First-principles data

Calculations on interstitial H in amorphous In-Ga-Zn oxide (In:Ga:Zn = 3:1:2) with HSE06 (relaxed in HSE06) (remark: a learned potential made the glass; the activation energy is too high, to judge by measurements) yield a standard deviation over samples of the barrier to long-range migration out of the deepest site, charge state +1 of 0.14 eV.
Calculations on H at an interstitial site in amorphous Sn-Zn oxide (Sn:Zn = 1:2 at. ratio) with DD-PBE0 (remark: a learned potential made the glass; the activation energy is too high, to judge by measurements on In-Ga-Zn oxides) yield a standard deviation over samples of the barrier to long-range migration out of the deepest site, charge state +1 of 0.12 eV.